DFT results

a-GaZnO (Ga:Zn = 5:1), O atom (bonded to 3 Ga; 2.62 Å from the defect) at interstitial H (charge -1; as a hydroxyl; nearest metals Zn at 2.5 Å, Ga at 2.5 Å, Zn at 2.6 Å, Ga at 2.8 Å and Ga at 3.0 Å) / r2SCAN (remark: not checked against measurements; a learned potential made the glass; metals trap two of the electrons; without the cell's charged background, about 0.2 eV higher per unit of positive charge; with the core hole its sign may differ) / O 1s BE shift (initial state only) vs. mean O BE of the defect-free film: -0.50 eV / initial-state chemical shift of the O 1s XPS binding energy from the same atom's defect-free value: -0.03 eV
a-GaZnO (Ga:Zn = 2:1), O atom (bonded to 1 Ga and 3 Zn; 3.76 Å from the defect) at interstitial H (charge +1; as a hydroxyl; nearest metals Ga at 2.3 Å, Zn at 2.6 Å, Zn at 2.6 Å, Ga at 3.1 Å and Zn at 3.1 Å) / r2SCAN (remark: not checked against measurements; a learned potential made the glass; without the cell's charged background, about 0.2 eV higher per unit of positive charge; with the core hole its sign may differ) / O 1s BE shift (initial state only) vs. mean O BE of the defect-free film: -0.19 eV / initial-state chemical shift of the O 1s XPS binding energy from the same atom's defect-free value: -0.08 eV
a-InGaZnO (In:Ga:Zn = 1:4:1), O atom (bonded to 2 Ga and 1 Zn; 2.52 Å from the defect) at an O vacancy holding two H (charge +2; as one H on metal and a hydroxyl; the missing O was bonded to 3 Ga and 1 Zn; nearest metals Ga at 1.8 Å, Ga at 2.0 Å, Ga at 2.4 Å, Zn at 2.7 Å and Ga at 3.5 Å) / r2SCAN (remark: not checked against measurements; a learned potential made the glass; without the cell's charged background, about 0.2 eV higher per unit of positive charge; with the core hole its sign may differ) / O 1s BE shift (initial state only) vs. mean O BE of the defect-free film: 0.28 eV / initial-state chemical shift of the O 1s XPS binding energy from the same atom's defect-free value: 0.37 eV
InGaZnO4 in a low-density amorphous state at 5.24 g/cm³, O atom (bonded to 2 Ga and 2 Zn; to 2 Ga and 1 Zn without the defect; 3.22 Å from the defect) at an O vacancy with one H 2.4 Å away (charge -1; as H on metal; the missing O was bonded to 1 Ga and 2 Zn; the metals nearest to the vacant site are Zn at 1.5 Å, Ga at 1.6 Å, Zn at 1.6 Å, Zn at 3.5 Å and Ga at 3.6 Å) / r2SCAN (remark: not checked against measurements; a learned potential made the glass; metals trap two of the electrons, and in HSE06 such forms are almost never as stable as charge +1; without the cell's charged background, about 0.2 eV higher per unit of positive charge; with the core hole its sign may differ) / O 1s BE shift (initial state only) vs. mean O BE of the defect-free film: -0.30 eV / initial-state chemical shift of the O 1s XPS binding energy from the same atom's defect-free value: -0.08 eV
a-InGaO (In:Ga = 1:1), O atom (bonded to 3 In and 1 Ga; 3.42 Å from the defect) at interstitial H (charge -1; as a hydroxyl; nearest metals Ga at 2.3 Å, Ga at 2.6 Å, In at 2.6 Å, In at 2.9 Å and Ga at 3.1 Å) / r2SCAN (remark: not checked against measurements; a learned potential made the glass; metals trap two of the electrons, and in HSE06 such forms are almost never as stable as charge +1; includes a lasting rearrangement of the glass; without the cell's charged background, about 0.2 eV higher per unit of positive charge; with the core hole its sign may differ) / O 1s BE shift (initial state only) vs. mean O BE of the defect-free film: 0.04 eV / initial-state chemical shift of the O 1s XPS binding energy from the same atom's defect-free value: 0.00 eV
a-InGaO (In:Ga = 1:2), O atom (bonded to 1 In and 2 Ga; 3.28 Å from the defect) at interstitial H (charge +1; as a hydroxyl; nearest metals Ga at 2.3 Å, Ga at 2.5 Å, Ga at 2.6 Å, In at 2.8 Å and In at 2.9 Å) / r2SCAN (remark: not checked against measurements; a learned potential made the glass; without the cell's charged background, about 0.2 eV higher per unit of positive charge; with the core hole its sign may differ) / O 1s BE shift (initial state only) vs. mean O BE of the defect-free film: 0.20 eV / initial-state chemical shift of the O 1s XPS binding energy from the same atom's defect-free value: 0.08 eV
a-InGaZnO (In:Ga:Zn = 5:1:6), O atom (bonded to 2 In and 2 Zn; 2.70 Å from the defect) at an O vacancy with one H 2.7 Å away (charge -1; as H on metal; the missing O was bonded to 1 In, 1 Ga and 1 Zn; the metals nearest to the vacant site are Ga at 1.6 Å, Zn at 1.7 Å, In at 2.3 Å, Zn at 3.2 Å and Zn at 3.7 Å) / r2SCAN (remark: not checked against measurements; a learned potential made the glass; it may ionize in a larger cell; metals trap two of the electrons, and in HSE06 such forms are almost never as stable as charge +1; without the cell's charged background, about 0.2 eV higher per unit of positive charge; with the core hole its sign may differ) / O 1s BE shift (initial state only) vs. mean O BE of the defect-free film: -0.42 eV / initial-state chemical shift of the O 1s XPS binding energy from the same atom's defect-free value: -0.16 eV
a-InZnO (In:Zn = 1:2), O atom (bonded to 3 In and 1 Zn; 3.27 Å from the defect) at interstitial H (charge -1; as a hydroxyl; nearest metals Zn at 2.3 Å, Zn at 2.5 Å, In at 2.6 Å, In at 2.6 Å and In at 2.8 Å) / r2SCAN (remark: not checked against measurements; a learned potential made the glass; it may ionize in a larger cell; metals trap two of the electrons, and in HSE06 such forms are almost never as stable as charge +1; includes a lasting rearrangement of the glass; without the cell's charged background, about 0.2 eV higher per unit of positive charge; with the core hole its sign may differ) / O 1s BE shift (initial state only) vs. mean O BE of the defect-free film: -0.05 eV / initial-state chemical shift of the O 1s XPS binding energy from the same atom's defect-free value: 0.32 eV
a-GaZnO (Ga:Zn = 1:2), O atom (bonded to 1 Ga and 2 Zn; 2.83 Å from the defect) at interstitial H (charge +1; as a hydroxyl; nearest metals Ga at 2.4 Å, Zn at 2.4 Å, Zn at 2.5 Å, Zn at 2.9 Å and Zn at 3.0 Å) / r2SCAN (remark: not checked against measurements; a learned potential made the glass; includes a lasting rearrangement of the glass; without the cell's charged background, about 0.2 eV higher per unit of positive charge; with the core hole its sign may differ) / O 1s BE shift (initial state only) vs. mean O BE of the defect-free film: 0.16 eV / initial-state chemical shift of the O 1s XPS binding energy from the same atom's defect-free value: 0.14 eV
a-InGaZnO (In:Ga:Zn = 2:3:1), O atom (bonded to 3 In and 1 Zn; 3.33 Å from the defect) at an O vacancy (charge 0; the missing O was bonded to 3 In; nearest metals In at 1.4 Å, In at 2.1 Å, In at 2.2 Å, Ga at 3.1 Å and Zn at 3.3 Å) / r2SCAN (remark: not checked against measurements; a learned potential made the glass; with the core hole its sign may differ) / O 1s BE shift (initial state only) vs. mean O BE of the defect-free film: 0.11 eV / initial-state chemical shift of the O 1s XPS binding energy from the same atom's defect-free value: 0.05 eV
amorphous In-Ga oxide (In:Ga = 2:1), O atom (bonded to 2 In and 1 Ga; 3.94 Å from the defect) at an O vacancy holding one H (charge +1; as H on metal; the missing O was bonded to 4 In; nearest metals In at 2.1 Å, In at 2.1 Å, In at 2.4 Å, In at 2.5 Å and Ga at 3.4 Å) / r2SCAN (remark: not checked against measurements; a learned potential made the glass; without the cell's charged background, about 0.2 eV higher per unit of positive charge; with the core hole its sign may differ) / O 1s BE shift (initial state only) vs. mean O BE of the defect-free film: -0.18 eV / initial-state chemical shift of the O 1s XPS binding energy from the same atom's defect-free value: 0.12 eV
a-GaZnO (Ga:Zn = 1:1), O atom (bonded to 2 Ga and 1 Zn; 2.89 Å from the defect) at an O vacancy (charge 0; the missing O was bonded to 1 Ga and 2 Zn; nearest metals Zn at 1.4 Å, Ga at 1.7 Å, Zn at 1.9 Å, Ga at 3.1 Å and Ga at 3.4 Å) / r2SCAN (remark: not checked against measurements; a learned potential made the glass; with the core hole its sign may differ) / O 1s BE shift (initial state only) vs. mean O BE of the defect-free film: -0.08 eV / initial-state chemical shift of the O 1s XPS binding energy from the same atom's defect-free value: -0.05 eV